DFT results

tetragonal (P42/nmc) HfO2 with Sr on 6.25% of the cation sites and Ta on 12.5% of the cation sites, stress-free, one quasi-random Hf26Ta4Sr2O64 cell | r2SCAN+rVV10 (remark: the tetragonal cell is distorted, and is tetragonal only on average) | cell volume normalized per cation site 33.38 Å^3
reaction CoH(tmeda)Cl* + H* → Co(tmeda)Cl* + H2* on Co(0001), tmeda: tetramethylethylenediamine | optB88-vdW//rev-vdW-DF2 (remark: this method puts whole depositions too far uphill; a pose with a barely broken bond is lower) | reaction energy at infinite separation of the adsorbed species 0.86 eV
amorphous InGaZnO4 surface with 6.9 OH groups per nm², band of the bend of OH bonded to Ga and In (the higher in wavenumber of 2 such; one mode per cell) at the reacting site before the step O-H* + Si(OEt)4 → O-Si(OEt)3* + EtOH, lateral cell size 1.2 nm² | r2SCAN+rVV10 (remark: such values missed their lab check in r2SCAN+rVV10; one small patch, and a learned potential made the glass) | harmonic frequency 947 cm⁻¹ | vibrational wavenumber in the harmonic approximation with hydrogen exchanged for deuterium 714 cm⁻¹
the aqueous cleavage of the Zn-O bond of Zn(OH)(H2O)2-OSn(OH)3 (a cluster model of an oxide of In, Ga, Zn or Sn, such as IGZO or ITO) by HF with H3O⁺, 3 further explicit waters, etchant at 1 mol/L, its parts already together, a path on which the metal first binds the new group | LC-ωPBE-D3(BJ)/SMD//B3LYP-D4 (remark: this method missed its lab check; the change with temperature is unreliable; the metal has fewer neighbors than in many solids, so may react far more easily than its film; the metal may hold too few waters; ωB97M-V's barriers on metals are below measured ones; forms with a further bridge, which can be much lower, were left out) | common logarithm of the transition-state theory (TST) rate per bond per second with 1 molar pre-associated etchant at 80 °C 7.1
aqueous Si(SiH3)3–Cl + F⁻ reaction (Si–Cl scission, cluster model of Si after halogen etching), cluster-continuum, 1 added explicit waters, etchant at 1 M, addition–elimination via an adduct | r2SCAN-D4/SMD//B3LYP-D4 (remark: this method missed its lab check; no saddle was found, so a constrained structure stands in for it; with so few waters the separated reactants lie too high, so the etchant seems too reactive) | Gibbs energy of activation Δ‡G for TS1 measured from the isolated reactants (formation of the Si-F bond, 25 °C) 21.5 kJ/mol | Gibbs free energy change ΔG on going from the separated reactants to the second TS (Si–Cl scission) at 25 °C -60.5 kJ/mol
alpha-gallium sesquioxide, palladium interstitial | HSE06 hybrid DFT (remark: a lower state may be missing; this method missed its lab check on levels) | zero-phonon transition energy for electron capture by the q = +3 defect 2.68 eV | E_rel (e⁻ capture at q = +3) 1.41 eV | average phonon energy for electron capture in charge state +3 76 meV | lower bound on the HR factor for electron capture at charge +3 18.6 | classical barrier height E_b for radiationless electron capture at defect charge +3 0.29 eV | PL peak position for radiative electron capture by the +3 charge state 1.27 eV
clean AlN(10-10), etch step *AlBr + HBr(g) → *AlBr-Br + H (on 1 N), where Br is shared with Al (HBr splitting its H-Br bond; once the site has reacted with 1 HBr), periodic slab with a lateral area of 0.93 nm² | RPBE//r2SCAN+rVV10 (remark: not checked against measurements) | adsorption energy E_ads before reaction (negative = exothermic) -0.37 eV
interstitial H near the interfaces of the Hf0.5Zr0.5O2/SiO2 stack on Si(001), 0.7 Å into a-SiO2 from interface 2 (first SiO2-Hf0.5Zr0.5O2 interface), bonded to 1 O for q = +1, to 1 Hf for q = -1 | HSE06 hybrid DFT (remark: one site in one model; one charge is only metastable; the H stays a proton, with its electrons on the stack's own atoms; its depth differs with its charge; this method missed its lab check) | (0/-1) charge transition level above the Si VBM -1.45 eV | E_C − E_t (0/-1, Si) 2.58 eV | trap energy E_T − E_V for the 0/-1 transition, with respect to the a-SiO2 valence band 2.08 eV | E_C − E_t (0/-1, a-SiO2) 5.40 eV | trap energy E_T − E_V for the 0/-1 transition, with respect to the a-Hf0.5Zr0.5O2 valence band 1.65 eV | E_C − E_t (0/-1, a-Hf0.5Zr0.5O2) 3.66 eV
the aqueous cleavage of the Sn-O bond of Sn(OH)3-OIn(OH)2(H2O) (a cluster model of an oxide of In, Ga, Zn or Sn, such as IGZO or ITO) by oxalic acid, 3 further explicit waters, etchant at 1 mol/L, a path on which the metal first binds the new group | ωB97M-V/SMD//B3LYP-D4 (remark: this method missed its lab check; the metal has fewer neighbors than in many solids, so may react far more easily than its film; the metal may hold too few waters; ωB97M-V's barriers on metals are below measured ones; forms with a further bridge, which can be much lower, were left out) | gas-phase ΔE_el part of the activation Gibbs energy at 25 °C 185.6 kJ/mol | ΔΔG‡_solv (continuum model, 25 °C) -91.8 kJ/mol | ZPE correction to the activation free energy at 25 °C -15.9 kJ/mol | finite-temperature enthalpy correction to the Gibbs free energy barrier (without ZPVE) at 25 °C 5.0 kJ/mol | entropy correction (-TΔS) to the Gibbs activation energy at 25 °C -13.3 kJ/mol
polar Pca2₁ phase of ZrO2 with 6.25 cat.% La and compensating vacancies on 1.56% of O sites, in-plane cell vectors of the polar phase's (111) plane scaled by 0% biaxial strain, own orientation of lowest energy, one special quasi-random Zr30La2O63 cell | HSE06 on r2SCAN+rVV10 geometries (remark: not checked against measurements) | theoretical band-gap energy (counting any defect levels) 4.91 eV
Si diffusion along the coincidence interface of Ir(111) with N-terminated TiN(111), matched at 16:13 surface cells, rotated by 13.9°, TiN strained by 0.8% and 0.8% | RPBE (remark: the same calculation in r2SCAN missed its lab check; an idealized interface) | migration barrier of the Si_Ir–V_Ir complex in the [-101] direction 2.18 eV | migration barrier of the Si_Ir–V_Ir complex in the [1-21] direction 2.18 eV | energy barrier for Si interstitial or interstitialcy migration along [-101] 1.48 eV | energy barrier for Si interstitial or interstitialcy migration along [1-21] 1.48 eV
gas-phase reaction CH2CCHNCH2 → CH2NCHCCH + H | a collision-limit estimate on ωB97M(2)//PBE0-D3(BJ) with Lindemann falloff (remark: not checked against measurements) | log10 of the upper-bound rate coefficient in s⁻¹ (300 °C, 100 Pa N2 buffer gas) -15.1
amorphous In-Ga-Zn oxide (In:Ga:Zn = 1:4:1), Zn atom (bonded to 4 O; 3.20 Å from the defect) at an O vacancy holding two H (charge 0; as two H on metals; the missing O was bonded to 3 Ga; nearest metals Ga at 2.1 Å, Ga at 2.3 Å, Ga at 2.9 Å, Zn at 3.0 Å and Ga at 3.2 Å) | HSE06 on r2SCAN geometries (remark: such values missed their lab check; a learned potential made the glass; includes a lasting rearrangement of the glass) | QCC C_Q for Zn-67 -19.9 MHz
O-O-bond-conserving cleavage of the Si-N bond of Si(NHSiH3)(NH2)2-NHSiH3 by anionic HO2⁻ in water (cluster model of silicon nitride), with 3 extra explicit water molecules and 1 M etchant, via an associative route | r2SCAN-D4/SMD//B3LYP-D4 (remark: this method missed its lab check; in ωB97M-V/SMD it lies below a neighboring minimum, so is no barrier from that side) | Gibbs energy of activation Δ‡G for TS1 measured from the isolated reactants (formation of the Si-O bond, 25 °C) 34.9 kJ/mol
shorted HfO2-based FeCAP (Pca21 phase, (111) orientation) with Ni(111) electrodes, film: 6 cation layers, single domain, electrodes: FCC Ni strained to film, interfaces: abrupt, polarization reference: cubic fluorite | LDA on r2SCAN+rVV10 geometries (remark: not checked against measurements) | internal electric field along the film normal (positive along the polarization) 0.1 MV/cm
F-covered HfN(100) at a coverage of 7.4 F atoms/nm², starting from the clean surface, reaction HF(g) → F(surface) + 1/2 H2(g), lateral cell area of 0.81 nm² | r2SCAN+rVV10 (remark: not checked against measurements; r2SCAN+rVV10's magnetism here may be an artefact) | avg. reaction energy, zero to current coverage -2.53 eV
alpha-aluminum(III) oxide, complex of fluorine substituting for oxygen and fluorine substituting for oxygen, charge -1, spin 1/2, about C1 symmetry, nucleus: O with 4 Al at 1.84 to 2.07 Å, 2.98 Å from the atom with the most spin | DD-PBE0 on HSE06 geometries (remark: this charge is never the stable one) | isotropic part of the ¹⁷O hyperfine tensor -71.4 MHz | ¹⁷O dipolar hyperfine coupling T (A∥ = a_iso + 2T) -8.74 MHz | C_Q(¹⁷O) 3.16 MHz | Voronoi spin population of the atom 0.070 electrons
InP (F-43m), ordered alloy with Cd on 1 of 8 In sites, neutral In7CdP8 cell of symmetry F-43m, in tension along [111], other stresses relaxed | r2SCAN meta-GGA | energy relative to the unstrained structure at 15% tensile strain 152.5 meV/atom | energy relative to the unstrained structure at 17.5% tensile strain 199.8 meV/atom | energy relative to the unstrained structure at 18.8% tensile strain 223.8 meV/atom | energy relative to the unstrained structure at 20% tensile strain 244.4 meV/atom
a bilayer of HfSSe (Se-Hf-S from the bottom) on ZrS2 in AbC AbC stacking, sites lettered from the bottom, anions in capitals, strained to a common lattice | optB86b-vdW (remark: not checked against measurements) | VBM relative to the vacuum level above -5.865 eV | conduction band minimum relative to the top vacuum level -5.409 eV
H adatom on Zr(0001) | RPBE (remark: the same calculation in r2SCAN+rVV10 missed its lab check on barriers; the program warned about an electronic state; the slab's magnetism may be an artefact) | hopping diffusion barrier E_hop along the lowest-barrier direction 0.275 eV
an O vacancy near the interface of HfO2/SiO2 on Si(001), 1.7 Å into the amorphous SiO2 from interface 3, the second interface of SiO2 with HfO2, at a site bonded to 2 Si | HSE06 hybrid DFT (remark: one site in one model; not converged with the cell's size; this method missed its lab check) | effective correlation energy U_eff at charge state +1 -1.96 eV
amorphous In-Zn oxide (In:Zn = 1:2), Zn atom (bonded to 4 O at 1.92 to 2.12 Å), defect-free, quenched sample 4 | LAK on r2SCAN geometries (remark: such values missed their lab check; a learned potential made the glass) | QCC C_Q for Zn-67 -25.0 MHz
fluorinated monoclinic HfO2(-111) with 18.3 F per nm², after 4.6 exchanges per nm² of O for 2 F, one impact of a neutral 25 eV Ar atom, θ = 0° from the surface normal, impact parameter b = 0.85 Å (F, depth 2.1 Å) and 1.61 Å (Hf, depth 2.9 Å), T_slab = 0 K, depth = 0 at the topmost host atom, negative above | r2SCAN molecular dynamics (remark: the total energy wasn't well conserved; one trajectory, not a mean) | kinetic energy of the projectile at t = 34.7 fs 14.21 eV | kinetic energy of the projectile at t = 39 fs 10.96 eV | kinetic energy of the projectile at t = 62.5 fs 4.41 eV | kinetic energy of the projectile at t = 110.1 fs 1.92 eV | kinetic energy of the projectile at t = 181.9 fs 1.94 eV | kinetic energy of the projectile at t = 223.9 fs 2.01 eV
the reaction CHCHNH2* → CHCHNH* + H* on Ni/Si-terminated NiSi(010) (axes b < a < c) | r2SCAN+rVV10//rev-vdW-DF2 (remark: not checked against measurements) | reaction energy at infinite separation of the adsorbed species -0.58 eV